compound  symmetry  case  theory  remark  result
monoclinic HfO$_2$  P2$_1$/c, No. 14  point defect $\mathrm{Fe_{i}}$, charge +3, spin 3/2, about Ci symmetry, nucleus: Hf with 7 O at 2.03 to 2.23 Å, 3.01 Å from the atom with the most spin, mean of 2 alike  r2SCAN on HSE06 geometries  -  N↑ − N↓ in the atom's Voronoi cell 0.001 electrons
α-quartz SiO$_2$  -  $\mathrm{C_{Si}}$-$\mathrm{O_{i}}$ complex, charge -1, spin 1/2, about C1 symmetry, nucleus: Si with 5 O at 1.64 to 1.84 Å, 1.64 Å from the atom with the most spin  DD-PBE0 on HSE06 geometries  this charge is never the stable one  N↑ − N↓ in the atom's Voronoi cell -0.018 electrons
4H-SiC  P6$_3$mc, No. 186  $\mathrm{C_{i}}$-$\mathrm{F_{i}}$ complex, 4H polytype, charge -2, spin 1/2, about Cs symmetry, nucleus: Si with 4 C at 1.80 to 1.93 Å and 1 F at 1.91 Å, 1.8 Å from the atom with the most spin, mean of 2 alike  r2SCAN on HSE06 geometries  -  N↑ − N↓ in the atom's Voronoi cell 0.031 electrons
diamond cubic Si  Fd-3m, No. 227  $\mathrm{B_{Si}}$-$\mathrm{V_{Si}}$ complex, charge 0, spin 1/2, about Cs symmetry, nucleus: Si with 3 Si at 2.34 Å, with the most spin  r2SCAN on HSE06 geometries  -  N↑ − N↓ in the atom's Voronoi cell 0.521 electrons
alpha-Al$_2$O$_3$  R-3c, No. 167  $\mathrm{O_{i}}$-$\mathrm{O_{i}}$ complex, charge +1, spin 1/2, about C1 symmetry, nucleus: Al with 5 O at 1.77 to 2.11 Å, 2.48 Å from the atom with the most spin  PBEsol on HSE06 geometries  -  N↑ − N↓ in the atom's Voronoi cell -0.001 electrons
HfSiO$_4$  I4$_1$/amd, No. 141  point defect $\mathrm{Al_{Si}}$, charge 0, spin 1/2, about Cs symmetry, nucleus: Hf with 8 O at 2.05 to 2.29 Å, 2.2 Å from the atom with the most spin  r2SCAN on HSE06 geometries  a lower, rearranged state exists  N↑ − N↓ in the atom's Voronoi cell -0.010 electrons
2H-AlN  -  point defect $\mathrm{Cl_{N}}$, charge -1, spin 1/2, about Cs symmetry, nucleus: Al with 4 N at 1.92 to 2.03 Å, 2.69 Å from the atom with the most spin  PBEsol on HSE06 geometries  -  N↑ − N↓ in the atom's Voronoi cell 0.005 electrons
zinc-blende Si$_{0.5}$Ge$_{0.5}$  -  point defect $\mathrm{Si_{i}}$, an ordered alloy, charge +1, spin 1/2, about C1 symmetry, nucleus: Si with 4 Ge at 2.39 to 2.41 Å, 3.29 Å from the atom with the most spin  DD-PBE0 on HSE06 geometries  this charge is never the stable one; sensitive to the k-mesh  N↑ − N↓ in the atom's Voronoi cell 0.013 electrons
beta-Si$_3$N$_4$  P6$_3$/m, No. 176  $\mathrm{Mg_{Si}}$-$\mathrm{V_{N}}$ complex, charge 0, spin 1/2, on the N site with 3 Si at a mean 1.73 Å, about Cs symmetry, nucleus: Si with 3 N at 1.69 Å, 3.42 Å from the atom with the most spin  PBEsol on HSE06 geometries  this charge is never the stable one  N↑ − N↓ in the atom's Voronoi cell 0.230 electrons
Si$_2$N$_2$O  Cmc2$_1$, No. 36  point defect $\mathrm{Ti_{Si}}$, charge -1, spin 1/2, about C1 symmetry, nucleus: Si with 1 O at 1.63 Å and 3 N at 1.67 to 1.74 Å, 3.23 Å from the atom with the most spin  PBEsol on HSE06 geometries  -  N↑ − N↓ in the atom's Voronoi cell 0.009 electrons
baddeleyite (ZrO$_2$)  -  point defect $\mathrm{La_{Zr}}$, charge 0, spin 1/2, about C1 symmetry, nucleus: La with 7 O at 2.25 to 2.44 Å, part of the defect, 2.37 Å from the atom with the most spin  r2SCAN on HSE06 geometries  a lower, rearranged state exists  N↑ − N↓ in the atom's Voronoi cell 0.024 electrons
beta-Ga2O3  C2/m  Cu on Ga's site, charge 0, spin 1, on the Ga site with 6 O at a mean 2.00 Å, about Cs symmetry, nucleus: Cu with 6 O at 1.94 to 2.05 Å, part of the defect and with the most spin  HSE  -  N↑ − N↓ in the atom's Voronoi cell 1.096 electrons; spin-up minus spin-down s occupation in the atom's PAW sphere -0.007 electrons; spin-up minus spin-down p occupation in the atom's PAW sphere -0.011 electrons; d-orbital spin population in the atom's PAW sphere 1.122 electrons
anatase TiO2  I41/amd  Fe on Ti's site, charge +2, spin 2, about Cs symmetry, nucleus: Fe with 6 O at 1.78 to 1.90 Å, part of the defect and with the most spin  PBEsol on HSE06 geometries  a lower, rearranged state exists  N↑ − N↓ in the atom's Voronoi cell 2.212 electrons
ZnGaInO$_4$  P2/m, No. 10  point defect $\mathrm{P_{O}}$, Ga and Zn ordered in rows, charge +2, spin 1/2, on the O site with 2 Ga and 2 Zn at a mean 2.03 Å, about C1 symmetry, nucleus: P with 1 O at 1.61 Å, 1 Zn at 2.30 Å and 2 Ga at 2.32 Å, part of the defect and with the most spin  r2SCAN on HSE06 geometries  this charge is never the stable one  N↑ − N↓ in the atom's Voronoi cell 0.468 electrons
MgO  Fm-3m  C on O's site, charge +3, spin 1/2, about Cs symmetry, nucleus: Mg with 5 O at 1.96 to 2.15 Å and 1 C at 2.19 Å, 2.19 Å from the atom with the most spin, mean of 2 alike  HSE  this charge is never the stable one  N↑ − N↓ in the atom's Voronoi cell 0.012 electrons; spin-up minus spin-down p occupation in the atom's PAW sphere 0.002 electrons; d-orbital spin population in the atom's PAW sphere 0.002 electrons
zinc-blende GaAs  F-43m, No. 216  point defect $\mathrm{V_{As}}$, charge 0, spin 1/2, about Cs symmetry, nucleus: As with 4 Ga at 2.44 to 2.48 Å, 2.48 Å from the atom with the most spin, mean of 2 alike  r2SCAN on HSE06 geometries  this charge is never the stable one  N↑ − N↓ in the atom's Voronoi cell 0.059 electrons